Simulation summary

When an In atom (bonded to 6 O; 2.67 Å from the defect) at an O vacancy holding two H (charge 0; as two H on metals; the missing O was bonded to 2 In, 1 Ga and 1 Zn; nearest metals Ga at 1.8 Å, In at 2.2 Å, In at 2.3 Å, Zn at 2.3 Å and In at 3.6 Å) in amorphous InGaZnO$_{4}$ quenched at 270 K/ps is calculated with r²SCAN (remark: such values missed their lab check, which had only other elements; a learned potential made the glass), the ¹¹⁵In NMR quadrupolar coupling parameter C_Q is -375 MHz and the electric field gradient asymmetry parameter is 0.64.